Task: estimate the r2SCAN meta-GGA result for a (001) surface slab of KMnO₄ (roughly 11 Å in thickness, outermost O sites occupied by S).
Answer: ionization potential 6.53 eV

Task: estimate the HSE06 hybrid DFT result for cadmium incorporated on the mercury sublattice in tetragonal ZnHgS$_{2}$ (#115) (1 in 8) (remark: doubtful: it includes the strain energy of another functional's geometry).
Answer: substitutional energy -1.08 eV

Task: estimate the HLE16 result for a (110)-oriented surface of monoclinic Zr$_{2}$MnIn$_{2}$Se$_{6}$ (#12) (10.9 Å film).
Answer: largest local magnetic moment (spin contribution) 4.570 Bohr magnetons

Task: estimate the DFT (PBEsol) result for In substituting for Al in La3Al2O7 (I4/mmm) (1 in 8).
Answer: N(E) within ~0.4 eV of E$_{F}$ 0.174 states/eV per atom

Task: estimate the HSE06 hybrid DFT result for the (010) surface of Y5HfN6 (C2/m) (15.2 Å film) (remark: doubtful: it includes the strain energy of another functional's geometry).
Answer: surface energy γ 2.19 J m-2

Q: What does MS0 give for orthorhombic Sn$_{3}$TeO$_{4}$Br$_{2}$ (#38)?
A: The calculated band gap is 1.37 eV.

Q: What does PBEsol+D3(BJ) give for the point defect As_Te (site 1 of 2) in Zn₃SSeTe (Pm, No. 6) (substituted fraction x = 1/4) (remark: doubtful: it includes the strain energy of another functional's geometry)?
A: The substitutional energy is 0.94 eV.

Q: What does r2SCAN meta-GGA give for tetragonal TiGeO$_{4}$ (#119)?
A: The mean atomic volume is 11.0 Å^3/atom.

Q: What does r2SCAN meta-GGA give for the (100) surface of FeCoPt (Imm2) (3.9 Å film)?
A: The magnetic moment is 1.89 μ_B/atom.

Task: estimate the SG4 result for a (001)-oriented surface of monoclinic ZnCaAs (#12) (12.7 Å film) (remark: doubtful: it includes the strain energy of another functional's geometry).
Answer: surface energy γ 0.45 J m-2

Task: estimate the vdW-DF3-opt2 result for a nanosheet of ruthenium monosulfide (RuS).
Answer: N(E) within ~0.4 eV of E$_{F}$ 0.318 states/eV per atom

Task: estimate the DFT (PBEsol) result for orthorhombic Zn$_{3}$Hg$_{2}$Se$_{5}$ (#44).
Answer: mean atomic volume 24.7 Å^3/atom

Q: What does SCAN give for monoclinic Li$_{2}$Na$_{3}$SbO$_{5}$ (#8) (remark: doubtful: it includes the strain energy of another functional's geometry)?
A: The formation enthalpy is -1.86 eV/atom.

Task: estimate the r2SCAN-L result for a (001)-oriented surface of tetragonal ZnRhMg (#139) (6.8 Å film) (remark: doubtful: it includes the strain energy of another functional's geometry).
Answer: surface energy γ 0.75 J m-2

Task: estimate the OFR2 result for a neutral vacancy on the carbon sublattice in CuNb$_{2}$C MAX phase (32-atom cell).
Answer: N(E) within ~0.4 eV of E$_{F}$ 0.678 states/eV per atom

Task: estimate the r2SCAN meta-GGA result for chlorine incorporated on the selenium sublattice (site 2 of 3) in hexagonal GaMnLa$_{3}$Se$_{7}$ (#173) (1 in 28) (remark: not the ground state).
Answer: substitutional energy 0.23 eV